According to ωB97M-V//ωB97X-D3(BJ), the gas-phase dissociative ionization e⁻ + Fe(PF3)2 → Fe(PF3)⁺ + PF3 + 2 e⁻ (remark: not checked against measurements) has a thermochemical threshold at 0 K of 7.35 eV. At the r2SCAN-D4//ωB97X-D3(BJ) level, the gas-phase ion-pair formation e⁻ + Ru(CO)(N2) → Ru(N2)⁻ + CO⁺ + e⁻ (remark: not checked against measurements) shows a thermochemical threshold at 0 K of 15.22 eV. According to r2SCAN-D4//ωB97X-D3(BJ), the gas-phase ion-pair formation e⁻ + APTES → CH3CH2OSi(CH2CH2)(OCH2CH3)2⁻ (rearranged) + CH2NH2⁺ + e⁻ (parent molecule: (3-aminopropyl)triethoxysilane) (remark: not checked against measurements) has a thermochemical threshold at 0 K of 8.96 eV. According to PBE0-D3(BJ)//ωB97X-D3(BJ), GeH2Br⁺ formation from gas-phase GeH3Br (e⁻ + GeH3Br → GeH2Br⁺ + H + 2e⁻) (remark: not checked against measurements) has a thermochemical threshold at 0 K of 11.24 eV. According to PBE0-D3(BJ)//ωB97X-D3(BJ), VBr⁺ formation from gas-phase VOBr (e⁻ + VOBr → VBr⁺ + O + 2e⁻) (remark: not checked against measurements) has a thermochemical threshold at 0 K of 13.64 eV. According to B2GP-PLYP-D3(BJ)//ωB97X-D3(BJ), the gas-phase dissociative ionization e⁻ + MoOCl(NEt2) → MoO(NEt2)⁺ (rearranged) + Cl + 2 e⁻ (remark: not checked against measurements; a ground state's spin is unsure) has a thermochemical threshold at 0 K of 11.10 eV. At the CCSD(T)//ωB97X-D3(BJ) level, Nb⁻ formation from gaseous Nb(SH) by electron attachment with loss of neutral SH (remark: not checked against measurements; an atom's spin-orbit lowering may be too small) shows a thermochemical threshold at 0 K of 2.72 eV. According to r2SCAN-D4//ωB97X-D3(BJ), the gas-phase ion-pair formation e⁻ + NEt2 → CH3CH2NCH2⁺ + CH3⁻ + e⁻ (parent molecule: diethylaminyl radical) (remark: not checked against measurements) has a thermochemical threshold at 0 K of 9.76 eV. According to B2GP-PLYP-D3(BJ)//ωB97X-D3(BJ), the gas-phase dissociative electron attachment e⁻ + Ta(NEt)F3 → Ta(NEt)F2 + F⁻ (remark: not checked against measurements) has a thermochemical threshold at 0 K of 3.15 eV. At the CCSD(T)//ωB97X-D3(BJ) level, the gas-phase dissociative electron attachment e⁻ + AlH(vinyl) → Al(vinyl) + H⁻ (remark: not checked against measurements) shows a thermochemical threshold at 0 K of 1.21 eV. According to ωB97M-V//ωB97X-D3(BJ), the reaction AlH3(g) + e⁻ → AlH2⁻(g) + H(g) (remark: not checked against measurements) has a thermochemical threshold at 0 K of 2.53 eV. According to r2SCAN-D4//ωB97X-D3(BJ), the gas-phase dissociative electron attachment e⁻ + ZrF(NMe2)2 → Zr(NMe2)2 + F⁻ (remark: not checked against measurements; a ground state's spin is unsure) has a thermochemical threshold at 0 K of 3.66 eV. According to r2SCAN-D4//ωB97X-D3(BJ), Al⁻ formation from gaseous Al(SiH3) by electron attachment with loss of neutral SiH3 (remark: not checked against measurements) has a thermochemical threshold at 0 K of 1.63 eV. At the CCSD(T)//ωB97X-D3(BJ) level, the gas-phase dissociative electron attachment e⁻ + AsS2 → AsS + S⁻ (remark: not checked against measurements) shows a thermochemical threshold at 0 K of 0.50 eV. According to PBE0-D3(BJ)//ωB97X-D3(BJ), the gas-phase dissociative electron attachment e⁻ + ZnH(OSiMe3) → ZnH + OSiMe3⁻ (remark: not checked against measurements) has a thermochemical threshold at 0 K of 1.65 eV. According to CCSD(T)//ωB97X-D3(BJ), the gas-phase dissociative electron attachment e⁻ + MoCl2(NMe2) → MoCl2⁻ + NMe2 (remark: not checked against measurements) has a thermochemical threshold at 0 K of 1.07 eV. According to PBE0-D3(BJ)//ωB97X-D3(BJ), the gas-phase ion-pair dissociation e⁻ + SiClI → SiI⁺ + Cl⁻ + e⁻ (remark: not checked against measurements) has a thermochemical threshold at 0 K of 8.07 eV. At the r2SCAN-D4//ωB97X-D3(BJ) level, the gas-phase dissociative electron attachment e⁻ + WPhCl5 → WCl5⁻ + Ph (remark: not checked against measurements) shows a thermochemical threshold at 0 K of -1.60 eV. At the B2GP-PLYP-D3(BJ)//ωB97X-D3(BJ) level, the gas-phase dissociative electron attachment e⁻ + GeCl2Br2 → GeClBr2⁻ + Cl (remark: not checked against measurements) shows a thermochemical threshold at 0 K of -0.14 eV. At the CCSD(T)//ωB97X-D3(BJ) level, the gas-phase dissociative electron attachment e⁻ + SiH2MeCl → SiH2Me + Cl⁻ (remark: not checked against measurements) shows a thermochemical threshold at 0 K of 1.25 eV. At the r2SCAN-D4//ωB97X-D3(BJ) level, the gas-phase dissociative electron attachment e⁻ + TiCl2(OMe)2 → TiCl2(OMe) + OCH3⁻ (remark: not checked against measurements) shows a thermochemical threshold at 0 K of 2.72 eV. At the B2GP-PLYP-D3(BJ)//ωB97X-D3(BJ) level, the gas-phase dissociative ionization e⁻ + Mo(CO)(NH3) → Mo(CO) + NH3⁺ + 2 e⁻ (remark: not checked against measurements) shows a thermochemical threshold at 0 K of 11.21 eV. According to CCSD(T)//ωB97X-D3(BJ), the gas-phase ion-pair formation e⁻ + Si(O)Me2 → SiMe2⁺ + O⁻ + e⁻ (remark: not checked against measurements) has a thermochemical threshold at 0 K of 12.99 eV. According to CCSD(T)//ωB97X-D3(BJ), the gas-phase dissociative ionization e⁻ + SiHMe2Cl → SiHMeCl + CH3⁺ + 2 e⁻ (remark: not checked against measurements) has a thermochemical threshold at 0 K of 13.74 eV. At the B2GP-PLYP-D3(BJ)//ωB97X-D3(BJ) level, the reaction Pt(CO)4(g) + e⁻ → Pt(CO)3⁺(g) + CO(g) + 2e⁻ (remark: not checked against measurements) shows a thermochemical threshold at 0 K of 9.40 eV. According to ωB97M-V//ωB97X-D3(BJ), the gas-phase dissociative ionization e⁻ + Ru(CO)4(PMe3) → Ru(CO)4⁺ + PMe3 + 2 e⁻ (remark: not checked against measurements; far from the other functionals) has a thermochemical threshold at 0 K of 9.02 eV. At the B2GP-PLYP-D3(BJ)//ωB97X-D3(BJ) level, the gas-phase dissociative ionization e⁻ + H2NCH2CH2NH2 → NH2CHCH2NH2 + H⁺ + 2 e⁻ (parent molecule: ethylenediamine) (remark: this method's mean absolute error is over its lab check's limit) shows a thermochemical threshold at 0 K of 17.32 eV. According to r2SCAN-D4//ωB97X-D3(BJ), the gas-phase dissociative ionization e⁻ + MoCl4(NCMe) → MoCl3(NCMe)⁺ + Cl + 2 e⁻ (NCMe: acetonitrile) (remark: not checked against measurements) has a thermochemical threshold at 0 K of 10.32 eV. At the r2SCAN-D4//ωB97X-D3(BJ) level, the gas-phase dissociative electron attachment e⁻ + styrene → Ph⁻ + C2H3 (remark: not checked against measurements) shows a thermochemical threshold at 0 K of 3.74 eV. According to PBE0-D3(BJ)//ωB97X-D3(BJ), the reaction MgClBr(g) + e⁻ → MgCl(g) + Br⁻(g) (remark: not checked against measurements) has a thermochemical threshold at 0 K of 0.75 eV. According to B2GP-PLYP-D3(BJ)//ωB97X-D3(BJ), the gas-phase ion-pair formation e⁻ + Mo(NtBu)2(OH) → Mo(NtBu)2⁺ + OH⁻ + e⁻ (remark: not checked against measurements; spin-contaminated) has a thermochemical threshold at 0 K of 9.58 eV. According to B2GP-PLYP-D3(BJ)//ωB97X-D3(BJ), the gas-phase dissociative electron attachment e⁻ + VO(NH2) → V(NH2) + O⁻ (remark: not checked against measurements) has a thermochemical threshold at 0 K of 5.12 eV.